Computed values

compound  symmetry  case  functional  remark  result
non-crystalline In-Zn oxide of metal composition In:Zn = 1:3  -  O atom (neighbours Zn at 1.96 Å (which has 4 O), Zn at 1.97 Å (4 O), Zn at 2.02 Å (5 O), Zn at 2.07 Å (5 O); 2.79 Å from the defect) at interstitial H (charge 0; as H on metal; nearest metals Zn at 1.7 Å, Zn at 1.8 Å, Zn at 2.5 Å, Zn at 2.8 Å and Zn at 2.8 Å)  DFT-r2SCAN  a learned potential made the glass; the structure isn't a minimum in HSE06; this form is never the stable one in HSE06  s-projected atomic spin population (PAW sphere) 0.002 electrons; spin-up minus spin-down p occupancy of the atom's PAW sphere 0.065 electrons
bare W(110)  -  butylamine adsorbed, 1.13 nm² cell  transition-state theory on r2SCAN+rVV10  -  Arrhenius activation energy E_a,des for desorption of the intact molecule, T = 250 °C 1.71 eV; log10(A_des / s⁻¹) for molecular desorption at 250 °C 18.1; decadic logarithm of the molecular desorption rate constant in s⁻¹ at 150 °C -2.4; decadic logarithm of the molecular desorption rate constant in s⁻¹ at 250 °C 1.5; decadic logarithm of the molecular desorption rate constant in s⁻¹ at 350 °C 4.2; decadic logarithm of the molecular desorption rate constant in s⁻¹ at 450 °C 6.1
BuNH2 adsorbed on Si(100)-(2×1), with one H on each dimer atom  -  coverage 0.85 per nm², intact  r2SCAN+rVV10  not checked against measurements  binding energy to the surface (negative if bound) -0.38 eV
antipolar orthorhombic (Pbca) HfO2 doped with 6.25 cat.% Te  -  stress-free, one quasi-random Hf30Te2O64 cell  HSE06 on r2SCAN+rVV10 geometries  not checked against measurements  HOMO energy relative to the polar Pca2_1 phase, anion-aligned 0.04 eV; conduction band minimum relative to that of the polar Pca21 phase (aligned at the anions) -0.19 eV
Si substituting for Ni at the coincidence interface of Pnma NiSi(010) with two sheets of graphene  -  one antisite atom per 1.13 nm², matched at 4:21 surface cells, rotated by 12.6°, graphene strained by 2.4% and 1%  r2SCAN+rVV10  not checked against measurements; an idealized interface, with no sites tried inside the graphene  segregation energy at the most stable site, relative to a substitutional site in bulk NiSi (negative = favorable segregation) -2.47 eV
gaseous As(CF3)  -  name: (trifluoromethyl)arsenic  ωB97M-V without VV10//ωB97X-D3(BJ)  -  magnitude of the dipole moment 1.93 D
rhombohedral aluminum trifluoride  -  oxygen interstitial defect (O_i)  DFT-HSE06  a lower state may be missing; the guest may have taken a host atom's site; this method missed its lab check  lowest stable charge state q -2 e
IrF adsorbed on Ir(211) precovered with 7.3 CO per nm²  -  1.09 nm² cell  RPBE//rev-vdW-DF2  the same calculation in rev-vdW-DF2 missed its lab check on clean surfaces; the layer rearranges into a higher form than its reference, and a lower one may exist; the layer has a lower arrangement that the search missed  formation energy referenced to solid Ir and gas-phase HF and H2 0.70 eV; coverage-induced change in adsorption energy from the clean surface (positive if weaker) 0.86 eV
polar orthorhombic (Pca21) HfO2 with Mg on 3.12% of the cation sites and compensating vacancies on 1.56% of the O sites  -  (111) film at -3% biaxial strain, one quasi-random Hf31MgO63 cell  DFT-PBEsol  not checked against measurements  average clamped static dielectric constant 21.1; κ along the surface normal of the film (static, fixed strain) 23.3; mean high-frequency relative permittivity 5.08; ε_a at fixed strain (static, long axis) 18.5; ε_22(0), electronic plus ionic, at fixed strain 22.0; low-frequency dielectric constant along [001], the polar axis, at constant strain 22.7
MoO2F adsorbed on Mo(110)  -  -  rev-vdW-DF2  this method missed its lab check  ΔE_ads (negative for stable adsorption) -5.31 eV; formation energy referenced to solid Mo and gas-phase HF, H2O and H2 -3.46 eV
(10-14) MgCl2 surface  -  ligand transfer Cl* + H(Me2amd) → Me2amd* + HCl (Me2amd = N,N'-dimethylacetamidinate), which hands Me2amd to a top Mg atom (originally bonded to 5 Cl), 1.56 nm² cell  rev-vdW-DF2//r2SCAN+rVV10  r2SCAN+rVV10 missed its lab check on barriers; a lower path may exist; the saddle may be that of another motion  forward activation barrier starting from the adsorbed reactant 2.04 eV; apparent activation barrier relative to the separated reactants 0.69 eV; E_a,rev (from the adsorbed products) 0.25 eV
cubic zirconium mononitride  Fm-3m, cubic  nickel diffusion via vacancies, on N's site, paired with a vacancy of N, rich limits set by the pure elements or spontaneous vacancies, ignoring other compounds  PBEsol on r2SCAN geometries  the same calculation in r2SCAN missed its lab check; diffusion in real samples may be far faster  activation energy of diffusion with equilibrium vacancies, Zr-rich 2.99 eV; activation energy of diffusion with equilibrium vacancies, N-rich 5.96 eV
metathesis reaction NbF5 + Al(CH3)2Cl → NbClF4 + Al(CH3)2F in the gas phase  -  -  collision-limit rate theory on ωB97M-V//ωB97X-D3(BJ)  not checked against measurements; no saddle was found, and the real rate may be far lower; the pair may be trapped as a complex  log10 k_∞ at 100 °C (upper limit, k_∞ in cm³ molecule⁻¹ s⁻¹) -10.2; log10 k_∞ at 200 °C (upper limit, k_∞ in cm³ molecule⁻¹ s⁻¹) -10.0; log10 k_∞ at 300 °C (upper limit, k_∞ in cm³ molecule⁻¹ s⁻¹) -9.9; log10 k_∞ at 400 °C (upper limit, k_∞ in cm³ molecule⁻¹ s⁻¹) -9.8
Si0.5Ge0.5(100)-(2×1):H (one H per dimer atom)  -  etch step (*Ge)Si(OH)3 + H2O(g) → *GeH + Si(OH)4(g) (H2O breaking the last Si-Ge back bond; once the site has reacted with 2 H2O), at the Si that starts bonded to O at 1.63, O at 1.64, O at 1.64 and Ge at 2.39 Å, whose 2.39 Å bond breaks, 1.22 nm² cell  HSE06-D3(BJ)//r2SCAN+rVV10  its k-points omit Γ, so the gap may be too wide; may include the relief of strain in an etched pit; one random arrangement of the alloy  calculated band gap E_g of the thin slab after reaction (surface states included, any gas-phase product removed) 2.21 eV; vacuum-aligned highest occupied level of the product slab, free of gaseous products -5.31 eV; vacuum-referenced energy of the slab's lowest unoccupied state after reaction and desorption of any volatile product -3.11 eV
Al(111) surface carrying 1.2 adsorbed oxygen atoms per nm², with no termination before adsorption  -  removal of one surface atom as AlO(g), 0.83 nm² cell  r2SCAN+rVV10  not checked against measurements; an upper bound  minimum removal energy over the sites sampled, any ligands coming from the surface 6.30 eV
bare Ru(0001)  -  C atom (in C14H17Ru; bonded to 2 H and 2 C; one of 2 alike) of the adsorbed product of the step Ru(EtCp)2 → C14H17Ru* + H* (Ru(EtCp)2 dissociates at a C-H bond of an ethyl's CH3), coverage 0.99 per nm²  r2SCAN ΔSCF on r2SCAN+rVV10 geometries  not checked against measurements; the product may have lower forms; the hole is probably overscreened in this small cell; a charge-transfer final state, so the main line may lie higher  core-level C 1s binding-energy shift (relative to C bonded to 2 H and 2 C in gaseous Ru(EtCp)2, after adding the adsorbate-free surface's work function) 0.85 eV; final-state (screening) part of the C 1s shift (relative to C bonded to 2 H and 2 C in gaseous Ru(EtCp)2, after adding the adsorbate-free surface's work function) -1.10 eV
gas-phase dissociative ionization e⁻ + SiI(OMe)2 → SiI(OMe)⁺ + OCH3 + 2 e⁻  -  -  ωB97M-V//ωB97X-D3(BJ)  not checked against measurements  thermochemical threshold E_th(0 K) 11.49 eV
gas-phase negative ion formation via e⁻ + SiH3(OCH2CF3) → SiH2(OCH2CF3) + H⁻  -  -  CCSD(T)//ωB97X-D3(BJ)  not checked against measurements  thermochemical threshold E_th(0 K) 3.23 eV
zinc-blende AlP  F-43m  B on Al's site, neutral, 1e20 defects/cm³  PBEsol (partly with r2SCAN force constants) + T-matrix and Boltzmann transport  the same calculation in r2SCAN missed its lab check  decrease in the lattice contribution to the thermal conductivity at 300 K 29 %; additional thermal resistivity at 300 K 5.0 m K/kW
Ta2O5 in non-crystalline form  -  reaction Ta-O + HF → Ta-F + H-O of one molecule with one Ta-O bond, mean over 2 typical bonds  rev-vdW-DF2 on r2SCAN+rVV10 geometries  barely checked against measurements; a learned potential made the glass; probably about 0.2 eV too low, to judge by coupled cluster on molecules; the search is unsure in glasses with a metal; many such bonds gave no path; the molecule may have easier ways to react; at some sites the attacked bond doesn't fully break; at some sites a higher saddle may lie on the way  E_TS (vs. free gas + empty glass) 1.46 eV
bare NiSi(010), in the setting Pnma, whose b is the shortest axis  -  etch step CH3Cl(g) → CH3 (on 1 Si) + Cl (on 1 Si) (CH3Cl breaking its C-Cl bond), 1.13 nm² cell  transition-state theory on RPBE//r2SCAN+rVV10  not checked against measurements; a structure isn't fully relaxed; the surface is metastable, as it has a lower form  log10 of the rate per vacant site in s⁻¹ for barrier crossing from the gas phase, 1 Torr and 25 °C -14.3; log10 of the rate per vacant site in s⁻¹ for barrier crossing from the gas phase, 1 Torr and 250 °C -7.2; log10 of the rate per vacant site in s⁻¹ for barrier crossing from the gas phase, 1 Torr and 600 °C -3.2
nitrogen-doped silicon (Fd-3m) with a substitutional dopant concentration of 3.9×10²⁰ cm⁻³ (0.781 at.%)  -  periodic array of neutral dopants, at the undoped r2SCAN lattice, site symmetry 3m, no spin-orbit coupling  LAK on r2SCAN geometries  not checked against measurements; another form is close in energy, and other methods may prefer it  total moment μ_tot per dopant 1 Bohr magnetons; spin magnetic moment at the N site 0.06 Bohr magnetons; spin moment on the atoms adjacent to N 0.25 Bohr magnetons
clean TiN(100)  -  C atom (bonded to 2 H, C and Ga, and to Ti of the surface; one of 2 alike) of intact adsorbed GaEt3, coverage 0.86 per nm²  PBEsol ΔSCF on r2SCAN+rVV10 geometries  not checked against measurements; the hole is probably overscreened in this small cell  core-level C 1s binding-energy shift (relative to C bonded to 2 H, C and Ga in gaseous GaEt3, after adding the adsorbate-free surface's work function) -2.06 eV
an isolated pair of neutral P and Ta atoms  -  lowest electronic state found, head-on collision, by centre-of-mass energy  scalar-relativistic LDA  not checked against measurements  distance of closest approach at 300 eV 0.800 Å; distance of closest approach at 1000 eV 0.568 Å; distance of closest approach at 3000 eV 0.3997 Å
Pb-doped SiGe (F-43m, 6.25% of Si sites substituted, 1.5×10²¹ cm⁻³)  -  ordered alloy, periodic array of neutral dopants, at the undoped r2SCAN lattice, no spin-orbit coupling  LAK on r2SCAN geometries  not checked against measurements  free carriers per dopant in the host bands 0.00
indium(III) phosphide  -  hydrogen interstitial defect (H_i), in the lowest form on its migration path  DFT-r2SCAN  this method missed its lab check  charge-state +1 relaxation volume, Fermi level pinned to the valence band edge 14.1 Å^3; relaxation volume (charge state +1, electron reservoir at the CBM) 27.8 Å^3
polar Pca2₁ phase of Hf0.5Zr0.5O2 with 3.12 cat.% Mg and 3.12 cat.% W  -  stress-free, one quasi-random Hf15Zr15MgWO64 cell  DFT (LDA)  not checked against measurements  a 5.190 Å; cell parameter b 4.988 Å; c lattice parameter 5.009 Å
Cu2O(100) with a bridging OH density of 5.6 nm⁻², as a model of the native oxide on Cu  -  reaction [C4H9O3P]H* + HfCl4 → [C4H9O3P]HfCl3* + HCl at a full inhibitor layer of butylphosphonic acid (bound by BuPO3H2 + OH* → PC4H10O3* + H2O; 5.6 per nm²), less one molecule per cell,, 1.43 nm² cell, gas at 10 Pa  transition-state theory on rev-vdW-DF2//r2SCAN+rVV10  not checked against measurements; a chelated product may be lower; from a constrained structure, not a true saddle; the reference layer relaxed to a lower form; with estimated vibrations  log10(net TOF / s⁻¹) at 150 °C, without competing reactions -14.8; log10(net TOF / s⁻¹) at 250 °C, without competing reactions -12.0; log10(net TOF / s⁻¹) at 350 °C, without competing reactions -10.1
single Sn adatom supported on a MoS2 monolayer sheet  -  -  transition-state theory on HSE06//r2SCAN+rVV10 with r2SCAN+rVV10's prefactor  the same calculation in r2SCAN+rVV10 missed its lab check on barriers; functionals disagree on its spin  adatom hop rate per path along the easy diffusion direction at 25 °C 3.2e+08 s⁻¹; adatom hop rate per path along the easy diffusion direction at 100 °C 1.3e+09 s⁻¹; adatom hop rate per path along the easy diffusion direction at 250 °C 6.2e+09 s⁻¹; adatom hop rate per path along the easy diffusion direction at 400 °C 1.5e+10 s⁻¹
otherwise clean AlN(11-20)  -  reaction OH* → O* + H* (decomposition of an adsorbed fragment; the group's H moves to a surface N atom that is three or more bonds from its site, and its O atom bonds to a surface Al atom that is two bonds from its site) at two bonded surface atoms (Al-OH and N-H), 1.07 nm² cell  transition-state theory on RPBE//r2SCAN+rVV10  r2SCAN+rVV10 missed its lab check on barriers  log10 of the barrier-crossing rate constant (k in s⁻¹) at 1100 °C 7.5; log10 of the barrier-crossing rate constant (k in s⁻¹) at 1350 °C 8.2; log10 of the barrier-crossing rate constant (k in s⁻¹) at 1600 °C 8.8
monoclinic hafnium zirconate  Pc, monoclinic  substitutional aluminum on the zirconium site (Al_Zr), polar orthorhombic phase, Hf and Zr in alternate (001) planes, charge 0, spin 1/2, about C1 symmetry, nucleus: Zr with 7 O at 2.00 to 2.47 Å, 2.47 Å from the atom with the most spin  PBEsol on HSE06 geometries  a lower, rearranged state exists  quadrupole interaction constant eQV_zz/h for zirconium-91 -34.9 MHz; Voronoi spin population of the atom -0.007 electrons
substitutional Al on the Ni site at the Σ3 (111)[1-10] symmetric tilt grain boundary of CsCl-type NiAl  -  one antisite atom per 0.57 nm²  DFT-r2SCAN  not checked against measurements  segregation energy at the most stable site, relative to a substitutional site in bulk NiAl (negative = favorable segregation) -0.70 eV